formula; case; theory; remark; nearest-neighbour distance of C [Å]; number of nearest neighbours of C
added carbon atom in amorphous W₂C; lowest-energy site, averaged over cells; r2SCAN; a learned potential made the glass; 2.05; 5.3